Computed values

compound  case  functional  remark  result
thermal Rh ALD on a Rh(111) substrate (precursor: Rh(EtCp)(CO)2, first co-reactant: CH3CH2I, second co-reactant: H2)  doses: 10 Pa for 2 s then 100 Pa for 10 s then 100 Pa for 10 s, with 5 s purges  a mean-field microkinetic model on rev-vdW-DF2 (worse than guessing on published processes)  this model missed its lab check; the model has no sink for the precursor's carbon, so any that stays limits growth; by-products leave only because the model's crowding weakens their binding; self-limited growth, with solid C favoured  net GPC (Rh, 200 °C) 0.62 atoms/nm²; net GPC (Rh, 300 °C) 3.4 atoms/nm²
amorphous In-Ga-Zn oxide (In:Ga:Zn = 2:1:1)  O atom (bonded to 1 In, 1 Ga and 1 Zn; 2.92 Å from the defect) at an O vacancy holding one H (charge -1; as H on metal; the missing O was bonded to 2 In and 2 Zn; nearest metals Zn at 1.5 Å, Zn at 2.1 Å, In at 2.5 Å, In at 2.5 Å and In at 2.9 Å)  r²SCAN  not checked against measurements; a learned potential made the glass; it may ionize in a larger cell; metals trap two of the electrons, and in HSE06 such forms are almost never as stable as charge +1; includes a lasting rearrangement of the glass; without the cell's charged background, about 0.2 eV higher per unit of positive charge; with the core hole its sign may differ  initial-state contribution to the O 1s binding energy shift from the average over O atoms in the defect-free film 0.09 eV; defect-induced initial-state shift in the O 1s binding energy of the same atom 0.02 eV
dried amorphous SiO2, with strained, exposed Si and 1.4 free OH per nm²  SiH4 adsorbed, 1.45 nm² cell  transition-state theory on rev-vdW-DF2//r2SCAN+rVV10  not checked against measurements; one patch of a glass that a learned potential made; the slab has a lower form  Arrhenius desorption activation energy of the intact molecule at 250 °C 0.19 eV; common logarithm of k_des in s⁻¹ for the molecularly adsorbed species leaving intact at 150 °C 11.6; common logarithm of k_des in s⁻¹ for the molecularly adsorbed species leaving intact at 250 °C 12.1; common logarithm of k_des in s⁻¹ for the molecularly adsorbed species leaving intact at 350 °C 12.4; common logarithm of k_des in s⁻¹ for the molecularly adsorbed species leaving intact at 450 °C 12.6
bare Ru(0001)  F atom (bonded to C; one of 3 alike) of intact adsorbed CF3COOH, coverage 0.99 per nm²  r2SCAN ΔSCF on r2SCAN+rVV10 geometries  not checked against measurements  ΔEB(F 1s) relative to C-bonded F in CF3COOH gas with the surface's pre-adsorption work function added -2.45 eV; initial-state part of BE(F 1s) + Φ(adsorbate-free surface) − BE(1s of C-bonded F in CF3COOH gas) -0.32 eV; final-state component ΔE_final of the F 1s shift from F bonded to C in CF3COOH gas, after addition of the work function of the surface without adsorbate -2.13 eV
underdense amorphous InGaZnO4 of density 5.53 g/cm³  O atom (neighbours Zn at 2.02 Å (which has 4 O), In at 2.15 Å (6 O), In at 2.24 Å (6 O), In at 2.31 Å (5 O); 3.21 Å from the defect) at an O vacancy (charge +1; the missing O was bonded to 2 In and 1 Zn; nearest metals In at 2.1 Å, In at 2.1 Å, Zn at 2.7 Å, Zn at 3.6 Å and Zn at 3.7 Å)  LAK on r2SCAN geometries  a learned potential made the glass; it may ionize in a larger cell; this form is never the stable one in HSE06  atomic s spin population ρs in the PAW sphere 0.005 electrons; p contribution to the atom's net spin in its projector augmented-wave (PAW) sphere 0.034 electrons
otherwise H-covered Ge(001)-2×1  reaction SiH3* → SiH* + H2(g) (elimination from an adsorbed fragment; the group's H leaves with one of its own H atoms) at the two atoms of one dimer (Ge-SiH3 and Ge-H), 2.56 nm² cell  ωB97M-V//r2SCAN+rVV10 with a CCSD(T) cluster correction  not checked against measurements  barrier height 2.33 eV; backward barrier from the adsorbed products 0.29 eV
reaction Ru(dmbd)* → Ru(CH3C(CH2)C(CH2)CH2)* + H* on Al-terminated RuAl(100)  dmbd: 2,3-dimethylbutadiene  rev-vdW-DF2  this method missed its lab check; the barrier may be too low, as DFT didn't follow the whole path  energy barrier for the surface reaction from the adsorbed initial state 0.88 eV
the reaction MoO2I2* → MoO2I* + I* on Mo(110) precovered with 8.9 C per nm²  1.12 nm² cell  RPBE//rev-vdW-DF2  the surface itself rearranges; the layer rearranges into a higher form than its reference, and a lower one may exist; the layer has a lower arrangement that the search missed; may include a further rebuilding of the surface; the products may have a lower form, or attract  reverse activation barrier from the separately adsorbed products 0.02 eV
perovskite-type SrTiO3 in which barium replaces 1 of the strontium atoms in 4 formula units  (001) film clamped to the lattice of SrMoO3, space group Pmm2, pseudocubic axes a ≤ b  PBEsol  the same calculation in r2SCAN+rVV10 missed its lab check; for one orientation of the dopants; the cell is polar, so this may be a frozen ferroelectric's response; its symmetry isn't settled; r2SCAN+rVV10 missed a lab check of how strain shifts anatase's soft mode; omits the quantum motion that keeps real SrTiO3 non-polar  frequency of the soft mode polarized along a 95 cm⁻¹; frequency of the soft mode polarized along b 95 cm⁻¹; wavenumber of the soft transverse optical phonon polarised along c 85 cm⁻¹; a-axis soft-mode contribution normalized to the a-axis ionic dielectric constant 0.11; fraction of the b-axis ionic permittivity due to the soft mode 0.11; soft-mode dielectric strength normalised to the sum over all polar phonons (E ∥ c) 0.76
Si(100)-(2×1):H with one H per dimer atom  tricarbonyl(1,3-cyclohexadiene)ruthenium adsorbed, 1.18 nm² cell  ωB97M-V//r2SCAN+rVV10  not checked against measurements  ΔE_ads for the molecularly adsorbed state (negative = stable) -0.58 eV
amorphous Ga-Zn-O with Ga:Zn = 1:5  Zn atom (neighbours O at 1.89, 1.99 and 2.08 Å; H at 1.56 Å; nearest metal Zn at 2.80 Å; 1.56 Å from the defect) at an O vacancy holding one H (charge -1; as H on metal; the missing O was bonded to 4 Zn; nearest metals Zn at 1.7 Å, Zn at 2.1 Å, Zn at 2.2 Å, Zn at 2.7 Å and Ga at 3.1 Å)  r2SCAN ΔSCF  not checked against measurements; a learned potential made the glass; it may ionize in a larger cell; metals trap two of the electrons, and in HSE06 such forms are almost never as stable as charge +1; without the cell's charged background, about 0.2 eV higher per unit of positive charge  XPS chemical shift ΔEb of the Zn 2p level relative to its mean in the defect-free film -0.25 eV
B-substituted wurtzite GaN (8.33% cation-site substitution)  (0001) film at 0% biaxial strain, one quasi-random Ga44B4N48 cell  r2SCAN+rVV10  not checked against measurements  unit-cell dimension a 3.125 angstrom; unit-cell parameter c 5.093 angstrom
β-Si3N4(0001) with 6.0 F and 6.0 NH per nm²  ligand transfer F* + Si(CH3)4 → CH3* + SiF(CH3)3, which hands CH3 to a top Si atom (originally bonded to 3 N and 1 F), 1.50 nm² cell  transition-state theory on r2SCAN+rVV10  this method missed its lab check on barriers; a lower path may exist  log10 k (k in s⁻¹) at 150 °C, starting from the adsorbed state -28.4; log10 k (k in s⁻¹) at 250 °C, starting from the adsorbed state -20.6; log10 k (k in s⁻¹) at 350 °C, starting from the adsorbed state -15.3
gas-phase reaction Al(N(CH3)2)2Cl → AlH(N(CH3)2)Cl + CH3NCH2  -  ωB97M-V//PBE0-D3(BJ)  this method missed its lab check on main-group barriers  ΔH‡(298 K), single step 176.0 kJ/mol
hydroxylated m-HfO2(-111) with terminal and bridging OH coverages of 2.3 and 2.3 nm⁻²  Si atom (in C3H9Si; bonded to 3 C, and to O of the surface) of reacted SiMe3(OMe) (split into C3H9Si (on O) and CH3O (on Hf)), coverage 0.76 per nm²  PBEsol ΔSCF on r2SCAN+rVV10 geometries  its lab check passed, but had no case like this; other products may be lower  Si 2p3/2 BE (vs. E_vac of the adsorbate-free surface, one-point calibration to experiment) 106.13 eV
gaseous Mo(NtBu)Br⁺  triplet, cation of: bromo(tert-butylimido)molybdenum  r2SCAN-D4//ωB97X-D3(BJ)  the singlet is spin-contaminated, so the true gap is probably about twice this  S–T gap E_singlet − E_triplet (without ZPVE) 0.26 eV